Computed values

Calculations on an O atom (neighbours Ga at 1.85 Å (which has 4 O), In at 2.14 Å (4 O), Zn at 2.14 Å (4 O), Zn at 2.16 Å (5 O); 2.4 Å from the defect) at an O vacancy (charge +2; the missing O was bonded to 1 In, 1 Ga and 2 Zn; nearest metals In at 2.4 Å, Zn at 2.5 Å, Zn at 2.8 Å, Ga at 3.0 Å and Ga at 3.3 Å) in amorphous In-Ga-Zn oxide (In:Ga:Zn = 1:3:2) (1 eV broadening, energy scale calibrated to ZnO's measured peak) with r2SCAN with a full core hole (remark: not checked against measurements; a learned potential made the glass) yield a peak cross-section of the O K-edge absorption (1st of 4 peaks) of 1.33 Mb, a peak cross-section of the O K-edge absorption (2nd of 4 peaks) of 0.98 Mb, a peak cross-section of the O K-edge absorption (3rd of 4 peaks) of 0.45 Mb and a peak cross-section of the O K-edge absorption (4th of 4 peaks) of 0.36 Mb.

Calculations on gaseous ScH2(OH) (name: dihydrido(hydroxo)scandium) with ωB97X-D3(BJ) yield a Hirshfeld charge on the Sc atom of 0.73 e, a Hirshfeld charge on each lone H on the central Sc of -0.24 e and a Hirshfeld charge on the hydroxo ligand of -0.24 e.

Calculations on Pd_4 cluster on the clean TiN(100) surface (no chemical reaction with the support) with RPBE (remark: the same calculation in r2SCAN+rVV10 missed its lab check) yield an energy of the heaped or upright form less the flat-lying form of -0.38 eV.

Calculations on HCHO(a) → HCO(a) + H(a) on the Ir(111) facet with rev-vdW-DF2 (remark: not checked against measurements) yield a reaction energy (each species adsorbed separately) of -0.62 eV.

With rev-vdW-DF2//r2SCAN+rVV10, we obtain for the reaction H2S(g) → S(surface) + H2(g) on initially bare Cu(110), after adsorbing 2.8 S per nm² (0.72 nm² cell) (remark: r2SCAN+rVV10 missed its lab check) a mean reaction energy (from zero up to this coverage) of -1.69 eV.

Calculations on the gas-phase ion-pair formation e⁻ + MgI(NH2) → MgI⁺ + NH2⁻ + e⁻ with CCSD(T)//ωB97X-D3(BJ) (remark: not checked against measurements) yield a thermochemical threshold energy at 0 K of 10.26 eV.

Calculations on gaseous MoF2Cl (name: chlorodifluoromolybdenum) with ωB97M-V//ωB97X-D3(BJ) yield a ground-state spin multiplicity of 4.

Calculations on a neutral Co atom interacting with a neutral W atom in vacuum (most stable electronic state found, E = 0 for the dissociated atoms) with scalar-relativistic CCSD(T) (remark: not checked against measurements; lacks spin-orbit coupling, which matters here; less sure, as one determinant describes the pair poorly) yield an interaction energy (2 Å apart) of -0.918 eV.

With ωB97M-V/SMD//B3LYP-D4, we obtain for the H3PO4-aided Si-O hydrolysis step in the aqueous etching of borosilicate glass (cluster model SiF3-OB(OH)2) (microsolvated by 3 extra waters, 1 mol/L etchant, associative route) (remark: this method missed its lab check) an electronic energy of the third intermediate relative to the separated reactants (adduct) of -34.1 kJ/mol, an electronic energy of the fourth transition state relative to the separated reactants (Si-O breaks) of -31.1 kJ/mol and an electronic energy of the product complex relative to the separated reactants of -50.5 kJ/mol.

With PBEsol ΔSCF on r2SCAN+rVV10 geometries, we obtain for a Hf atom (in HfI3; bonded to 3 I, and to 2 O of the surface) of the adsorbed product of the step O-H* + HfI4 → O-HfI3* + HI on α-cristobalite SiO2(101) with 4.9 single silanols per nm² (coverage 0.61 per nm²) (remark: its lab check passed, but had no case like this; its calibration, in a metal, may not carry over; the product may have lower forms; less sure for a transition metal in a compound) a core-level Hf 4f7/2 binding energy (from the vacuum level of the adsorbate-free surface, calibrated to one measured line) of 22.47 eV.

With ωB97M-V//ωB97X-D3(BJ), we obtain for CoCl(CO)2⁻ formation through loss of neutral CO in DEA to gaseous CoCl(CO)3 (remark: not checked against measurements; a ground state's spin is unsure; spin-contaminated) a thermochemical threshold energy at 0 K of -0.73 eV.

With PBE0-D3(BJ), we obtain for the gas-phase reaction AlHBr2 → AlHBr + Br a Al-Br distance to the leaving ligand in the reactant of 2.237 Å, a total Wiberg-Mayer bond order to the leaving ligand of 1.04, a relaxed force constant of the bond that breaks of 220 N/m, a Bader charge on the leaving ligand in the reactant of -0.79 e and an electronic dissociation energy to unrelaxed fragments of 431 kJ/mol.

Calculations on a substitutional Fe atom (FeAg) in Ag (space group Fm-3m, No. 225) with DFT (r2SCAN) (remark: a doubtful electronic state) yield a local moment on the solute of 3.1 μB and a change in the total moment from the defect of 3.1 μB.

With LAK ΔSCF on r2SCAN geometries, we obtain for an O atom (neighbours Ga at 1.86 Å (which has 4 O), Ga at 1.94 Å (3 O), Zn at 1.94 Å (4 O); 3.08 Å from the defect) at an O vacancy (charge 0; the missing O was bonded to 1 Ga and 2 Zn; nearest metals Ga at 1.4 Å, Zn at 1.6 Å, Zn at 2.2 Å, Ga at 3.1 Å and Ga at 3.5 Å) in non-crystalline Ga-Zn oxide of metal composition Ga:Zn = 1:1 (remark: not checked against measurements; a learned potential made the glass) a core-level O 1s binding-energy shift (relative to its element's mean in the defect-free film) of -0.07 eV.

Calculations on single Sc atom on suspended single-layer 1T-PtSe2 with one V_Se in the top face (adsorption from the upper side, relaxed) with r2SCAN+rVV10 (remark: this method missed its lab check) yield a height above the sheet's mid-plane of 1.19 Å.

With r2SCAN on HSE06 geometries, we obtain for a N dopant on an O site (NO) in rutile GeO2 (space group P4_2/mnm, No. 136) (charge state 0, total spin 1/2, approximate point group C2v) a net spin on all the Ge atoms of -0.03 electrons, a net spin on all the N atoms of 0.88 electrons and a net spin on all the O atoms of 0.15 electrons.

With rev-vdW-DF2, we obtain for monolayer GaSe-type AlS on a polar monolayer of CuInP2S6 (√3×√3 on 1×1 cells, rotated by 30°, the polar layer strained to fit, the polar layer's dipole away from GaSe-type AlS, which lies on its side without the Cu) (remark: not checked against measurements) a valence band maximum relative to the vacuum above of -6.345 eV and a conduction band minimum relative to the vacuum above of -4.968 eV.

Calculations on the gas-phase dissociation GeMe2(OMe)⁺ → GeMe(OMe)⁺ + CH3 with ωB97M-V//ωB97X-D3(BJ) (remark: not checked against measurements) yield a dissociation energy at 0 K of 3.43 eV.

With harmonic transition-state theory on RPBE//rev-vdW-DF2, we obtain for *CH3 → *CH2 + *H on t-MoSi2(112) (tetragonal phase, Si-terminated) (remark: the surface itself rearranges) a log10 of the forward rate constant in s⁻¹ (200 °C) of -4.8, a log10 of the forward rate constant in s⁻¹ (300 °C) of -1.8, a log10 of the forward rate constant in s⁻¹ (400 °C) of 0.3 and a log10 of the backward rate constant in s⁻¹ (300 °C, per site at unit coverages) of 3.6.

With PW6B95-D3(BJ)//ωB97X-D3(BJ), we obtain for the gas-phase reaction Hf(CH3)2Cp2 + HOSiH2OSiH2OH → Hf(OSiH2OSiH2OH)(CH3)2Cp + CpH (second reactant: a molecular model of a pair of neighbouring silanols; surface modeled: silica) (remark: not checked against measurements; a proton relay through the neighboring OH wasn't searched, and can be far lower; another of the model's groups binds in the highest saddle, which may lie too low; part of the path wasn't followed, so the barrier may be higher) an activation enthalpy at 298 K (from separated reactants, singlet path) of 45.1 kJ/mol.

Calculations on an H atom (of a hydroxyl; nearest O at 0.967 and 2.42 Å; its O has Zn at 1.95 Å (which has 4 O), Zn at 2.24 Å (5 O), In at 2.25 Å (6 O)) at interstitial H (charge -1; as a hydroxyl; nearest metals Zn at 2.4 Å, Zn at 2.4 Å, In at 2.5 Å, Ga at 2.6 Å and In at 2.6 Å) in amorphous InGaZnO4 cooled from the melt at 270 K/ps with LAK on r2SCAN geometries (remark: such values missed their lab check, which had only other elements; a learned potential made the glass; metals trap two of the electrons, and in HSE06 such forms are almost never as stable as charge +1) yield a quadrupole coupling C_Q of ²H of 0.294 MHz and a field-gradient asymmetry η of 0.02.

With optB88-vdW//rev-vdW-DF2, we obtain for the reaction 2 Ru(C6H6)(chd)(g) + 3 SiH3N(CH3)2(g) → Ru2Si3(s) + 2 C6H6(g) + 3 CH3NCH2(g) + 6 C2H2(g) + 8 H2(g) (chd: 1,3-cyclohexadiene) (remark: this method missed its lab check, putting depositions too far uphill) an electronic reaction energy of 12.97 eV, a reaction free energy with each gas at 1 bar (200 °C) of 1.81 eV, a reaction free energy with each gas at 1 bar (300 °C) of -0.17 eV and a reaction free energy with each gas at 1 bar (400 °C) of -2.17 eV.

With PBE0-D3(BJ), we obtain for the gas-phase reaction Y(thd)3 → Y(thd)2 + thd (thd: 2,2,6,6-tetramethyl-3,5-heptanedionato) (remark: not checked against measurements; the functionals disagree widely) a bond dissociation enthalpy at 298 K of 505.5 kJ/mol and a reaction entropy at 298 K and 1 bar of 212 J/(mol K).

With rev-vdW-DF2//r2SCAN+rVV10, we obtain for the removal of one surface atom as Ni(g) on initially clean NiAl(110) after adsorption of 17.3 S atoms per nm² (surface area of 0.92 nm² per cell) (remark: not checked against measurements; a rebuilt layer, which a real surface needn't reach; an upper bound; r2SCAN+rVV10's magnetism here may be an artefact) a removal energy (at the easiest site found, with any ligands taken from the surface) of 4.96 eV.